At the r2SCAN with semicore states level, a Ga atom (bonded to 4 O at 1.78 to 1.86 Å) in Ga2O3 (amorphous) (melt-quench model no. 5, without defects) (remark: such values missed their lab check; a learned potential made the glass) shows a nuclear quadrupole coupling constant C_Q of ⁷¹Ga of -14.9 MHz.
At the HSE06 on r2SCAN geometries level, a Ga atom (bonded to 5 O; to 4 O without the defect; 3.81 Å from the defect) at an O vacancy with one H 2.9 Å away (charge -1; as H on metal; the missing O was bonded to 4 Ga; the metals nearest to the vacant site are Ga at 1.4 Å, Ga at 1.5 Å, Ga at 2.4 Å, Ga at 3.5 Å and Ga at 3.8 Å) in amorphous In-Ga-O with In:Ga = 1:5 (remark: such values missed their lab check; a learned potential made the glass; metals trap two of the electrons, and in HSE06 such forms are almost never as stable as charge +1) shows a nuclear quadrupole coupling constant C_Q of ⁷¹Ga of 19.0 MHz.
At the LAK on r2SCAN geometries level, a Ga atom (bonded to 4 O; 3.61 Å from the defect) at an O vacancy (charge 0; the missing O was bonded to 1 In and 3 Ga; nearest metals Ga at 1.5 Å, Ga at 2.0 Å, Ga at 2.4 Å, In at 2.5 Å and Ga at 3.2 Å) in amorphous InGaZnO_x (In/Ga/Zn molar ratio 1/4/1) (remark: such values missed their lab check; a learned potential made the glass) shows a nuclear quadrupole coupling constant C_Q of ⁷¹Ga of 27.8 MHz.
At the LAK on r2SCAN geometries level, a Ga atom (neighbours O at 1.81, 1.82 and 1.90 Å; H at 1.62 Å; nearest metal Ga at 3.15 Å; 1.62 Å from the defect) at an O vacancy holding one H (charge +1; as H on metal; the missing O was bonded to 2 In and 1 Ga; nearest metals Ga at 1.7 Å, In at 2.1 Å, In at 2.3 Å, Ga at 3.4 Å and Ga at 3.5 Å) in amorphous In-Ga-O with In:Ga = 1:2 (remark: such values missed their lab check; a learned potential made the glass) shows a nuclear quadrupole coupling constant C_Q of ⁷¹Ga of 14.3 MHz and an EFG asymmetry parameter η of 0.87.
At the LAK on r2SCAN geometries level, a Ga atom (bonded to 4 O; 3.26 Å from the defect) at an O vacancy (charge +2; the missing O was bonded to 3 Ga; nearest metals Ga at 2.7 Å, Ga at 2.7 Å, Ga at 3.3 Å, Zn at 3.3 Å and Ga at 3.3 Å) in amorphous Ga-Zn-O with Ga:Zn = 2:1 (remark: such values missed their lab check; a learned potential made the glass) shows a nuclear quadrupole coupling constant C_Q of ⁷¹Ga of -30.6 MHz.
At the LAK on r2SCAN geometries level, a Ga atom (with a share of the trapped electrons; neighbours O at 1.83, 1.90 and 1.95 Å; nearest metal Ga at 2.43 Å; 3.82 Å from the defect) at interstitial H (charge -1; as a hydroxyl; nearest metals Ga at 2.4 Å, Ga at 2.5 Å, Ga at 2.8 Å, Ga at 3.0 Å and Ga at 3.2 Å) in amorphous Ga-Zn-O with Ga:Zn = 5:1 (remark: such values missed their lab check; a learned potential made the glass; metals trap two of the electrons; includes a lasting rearrangement of the glass) shows a nuclear quadrupole coupling constant C_Q of ⁷¹Ga of -23.4 MHz and an EFG asymmetry parameter η of 0.52.
At the r2SCAN with semicore states level, a Ga atom (bonded to 5 O at 1.85 to 2.28 Å) in amorphous In-Ga-O with In:Ga = 1:1 (melt-quench model no. 6, without defects) (remark: such values missed their lab check; a learned potential made the glass) shows a nuclear quadrupole coupling constant C_Q of ⁷¹Ga of 13.2 MHz.
At the LAK on r2SCAN geometries level, a Ga atom (bonded to 4 O at 1.79 to 1.86 Å) in amorphous Ga-Zn oxide (Ga:Zn = 1:1) (defect-free, quenched sample 6) (remark: such values missed their lab check; a learned potential made the glass) shows a nuclear quadrupole coupling constant C_Q of ⁷¹Ga of -11.5 MHz.